Calculated properties

When interstitial Au in monoclinic HfO2 [P21/c] (net spin 1 μB at charge 0 and 0 μB at charge -1) is calculated with DD-r2SCAN (remark: one charge is never the lowest (negative U)), the configuration coordinate displacement ΔQ for the 0/-1 transition is 9.83 amu^½ Å and the ΔR_max between charge states 0 and -1 is 1.03 Å.
We ran HISS on the point defect As_i in Si (total magnetization (μB): 0 for q = +1, 1 for q = 0) and found that its configuration coordinate displacement ΔQ for the +1/0 transition is 7.53 amu^½ Å and its ΔR_max between charge states +1 and 0 is 0.69 Å.